With HISS, we obtain for Ni₂Cu₂Fe₂Pd (P1̄) (remark: doubtful: it includes the strain energy of another functional's geometry) an energy of mixing from PdCu4Ni2 and PdFe4Ni2 in the P-1 structure of -118.8 meV/atom.

With HISS, we obtain for Ni₂CuFe₃Pd (P1) (remark: doubtful: it includes the strain energy of another functional's geometry) an energy of mixing from PdCu4Ni2 and PdFe4Ni2 in the P-1 structure of -75.42 meV/atom.